Calculated properties

At the HSE06 level, complex of one oxygen vacancy and 2 hydrogen atoms near the a-SiO2/a-InGaZnO4 interface (5.6 Å into the amorphous SiO2 from interface 1) (remark: one site in one model; the passivant doesn't stay bonded at the defect; includes a wider rearrangement of the stack; an unsure charge correction; not checked against measurements) shows a binding energy (positive if bound) relative to 2 separate atoms of interstitial H 4.1 Å into the amorphous SiO2 (Fermi level at the VBM of amorphous InGaZnO4) of 1.55 eV and a binding energy (positive if bound) relative to 2 separate atoms of interstitial H 4.1 Å into the amorphous SiO2 (Fermi level at the CBM of amorphous InGaZnO4) of 1.55 eV.